DFT results

Q: What does PET-OMat-S (machine-learned potential) give for RuCo2GeSi2 (Amm2)?
A: The lowest zone-center optical phonon frequency (negative if imaginary) is 100.0 cm^-1.

Q: What does PET-OMat-S (machine-learned potential) give for Ti3NbAl2 (P4/mmm)?
A: The lowest zone-center optical phonon frequency (negative if imaginary) is 140.2 cm^-1.

Q: What does PBEsol give for tetragonal Al2CoRh2FeMn2 (P-4m2)?
A: The lowest zone-center optical phonon frequency (negative if imaginary) is 123.0 cm^-1.

Q: What does PBEsol give for LiTiRhPb (F-43m)?
A: The lowest zone-center optical phonon frequency (negative if imaginary) is 165.0 cm^-1.

Q: What does PBEsol give for rhombohedral Al4NiCo2 (R-3m)?
A: The lowest zone-center optical phonon frequency (negative if imaginary) is 147.9 cm^-1.

Task: estimate the PET-OMAD-S (machine-learned potential) result for orthorhombic Pt3Pd3Rh2 (C222).
Answer: lowest zone-center optical phonon frequency (negative if imaginary) 90.38 cm^-1

Task: estimate the r²SCAN+rVV10 result for rhombohedral ordered Ge0.5Si0.5C (R3m).
Answer: lowest zone-center optical phonon frequency (negative if imaginary) 175.7 cm^-1

Task: estimate the CHGNet 0.3.0 (machine-learned potential) result for Ru2PO5 (I41/amd).
Answer: lowest zone-center optical phonon frequency (negative if imaginary) -175.1 cm^-1

Task: estimate the SevenNet-l3i5 (machine-learned potential) result for trigonal TiBaTe3 (P3m1).
Answer: lowest zone-center optical phonon frequency (negative if imaginary) 54.84 cm^-1

Q: What does HSEsol give for hexagonal MoCrC2 (P-6m2)?
A: The lowest zone-center optical phonon frequency (negative if imaginary) is 287.5 cm^-1.

Task: estimate the CHGNet 0.3.0 (machine-learned potential) result for NiAg2CuO4 (P2/m).
Answer: lowest zone-center optical phonon frequency (negative if imaginary) 60.54 cm^-1

Q: What does PBEsol give for ZrPd2Sb (P63/mmc)?
A: The lowest zone-center optical phonon frequency (negative if imaginary) is 62.81 cm^-1.

Q: What does rigid-ion Morse (force field) give for tetragonal Sc2Sr3O6 (I4/mmm)?
A: The lowest zone-center optical phonon frequency (negative if imaginary) is 60.20 cm^-1.

Q: What does PET-MAD-S 1.6 (machine-learned potential) give for tetragonal Mo5Ta2Ti (I4/mmm)?
A: The lowest zone-center optical phonon frequency (negative if imaginary) is 124.9 cm^-1.

Q: What does HSE06 give for rhombohedral TiPbH4 (R-3m)?
A: The lowest zone-center optical phonon frequency (negative if imaginary) is -459.4 cm^-1.

Q: What does PBEsol give for CrCo2 (Cmcm)?
A: The lowest zone-center optical phonon frequency (negative if imaginary) is 152.0 cm^-1.